We ran PBEsol ΔSCF on r2SCAN+rVV10 geometries on a Ga atom (in C4H10Ga; bonded to 2 C, and to Co and Si of the surface) of reacted GaEt3 (split into C4H10Ga (on Co and Si) and C2H5 (on Si)) on bare CoSi2(111), ending in a Si-Co-Si trilayer (coverage 0.91 per nm²) (remark: not checked against measurements; other products may be lower) and found that its core-level Ga 2p3/2 binding-energy shift (relative to Ga bonded to 3 C in gaseous GaEt3, after adding the adsorbate-free surface's work function) is -1.61 eV.

We ran r2SCAN on r2SCAN+rVV10 geometries on an N atom (bonded to H, C and N) of intact adsorbed 1,2,4-triazole on a-HfO<sub>2</sub> (6.7 OH/nm²) (surface coverage 0.84 nm⁻²) (remark: one small patch, and a learned potential made the glass) and found that its Bader charge on N in the ground state is -0.90 e, its QTAIM charge of N in the presence of the core hole, including the hole's charge is -1.05 e and its ΔN<sub>Bader</sub> of the adsorbate (core-hole state minus ground state, overestimates charge transfer) is 0.16.

When a defect pair of F incorporated on the O sublattice and a Si vacancy defect in sinoite (disilicon dinitride oxide) (charge -2, spin 1/2, about C1 symmetry, nucleus: Si with 3 N at 1.63 to 1.79 Å and 1 O at 1.66 Å, 4.46 Å from the atom with the most spin) is calculated with DD-PBE0 on HSE06 geometries (remark: the isotropic part lacks core polarization), the isotropic HFCC of ²⁹Si is -6.88 MHz and the axial spin-dipolar term b of the ²⁹Si A-tensor (A∥ = a<sub>iso</sub> + 2b) is -0.98 MHz.

We ran r2SCAN on an O atom (bonded to 1 In and 2 Ga; to 1 In and 3 Ga without the defect; 3.03 Å from the defect) at interstitial H (charge -1; as a hydroxyl; nearest metals In at 2.6 Å, Ga at 2.7 Å, In at 2.8 Å, In at 2.9 Å and In at 2.9 Å) in a-In–Ga–Zn–O with cation ratio In:Ga:Zn = 2:2:1 (remark: not checked against measurements; a learned potential made the glass; the structure isn't a minimum in HSE06; metals trap two of the electrons, and in HSE06 such forms are almost never as stable as charge +1; includes a lasting rearrangement of the glass; without the cell's charged background, about 0.2 eV higher per unit of positive charge; with the core hole its sign may differ) and found that its initial-state O 1s core-level binding energy shift relative to the O average in the defect-free film is 0.10 eV and its initial-state O 1s core-level shift (CLS) from the same atom's binding energy in the pristine structure is 0.02 eV.